Computed values

Within r²SCAN + Landauer transport, the bcc Mo/C40 NbSi<sub>2</sub> interface with Mo(110) ∥ NbSi<sub>2</sub>(0001) as the contact planes (bottom-up sequence, lattice matching 11:4 (surface cells), largest strain 2.4%, in-plane rotation of close-packed rows 11° per successive crystal) (remark: this method missed its lab check on sharp joins of pure metals; an idealized interface) is found to have a specific resistance of 2.23 fΩ m², a mean electron reflection probability (incident from the lower Mo) of 78.7 %, a mean electron reflection probability (incident from the upper NbSi2) of 30.5 % and a Landauer conductance per area of 0.2444 ×10¹⁵ S/m².
the a fault with a vector of about [0.43 -0.36 0.5], which began as the Al-rich antiphase boundary on (2 1 0) with displacement vector 1/2[1 -1 1] in CsCl-type IrAl was studied in PBEsol + Landauer transport (remark: the same calculation in r2SCAN missed its lab check on pure metals' clean boundaries; it slid to another displacement vector as it relaxed), where its specific resistance equals 4.21 fΩ m², its mean electron reflection probability equals 58.1 % and its Landauer conductance per area equals 0.1380 ×10¹⁵ S/m².
Within r²SCAN + Landauer transport, the O-decorated interface (3.4 O/nm²) between two C40 TaSi<sub>2</sub>(0001) crystals (lower layer first, close-packed rows parallel) (remark: this method missed its lab check on sharp joins of pure metals; an idealized interface) is found to have a specific resistance of 2.31 fΩ m², a mean electron reflection probability of 44.0 % and a Landauer conductance per area of 0.1905 ×10¹⁵ S/m².
Within PBEsol + Landauer transport, an N-terminated rock-salt TiN(111) barrier layer of 11 atomic planes between fcc Ir(111) leads (bottom-up layer order, 16:13:16 surface meshes in the common cell, largest strain 0.5%, in-plane misorientation of close-packed rows 14° between layers 1 and 2 and 14° between layers 2 and 3, crystal axes of the two leads aligned) (remark: the same calculation in r2SCAN missed its lab check on sharp joins of pure metals; an idealized interface; a lower structure may exist) is found to have a specific resistance of 2.39 fΩ m², a mean electron reflection probability of 81.9 % and a Landauer conductance per area of 0.3434 ×10¹⁵ S/m².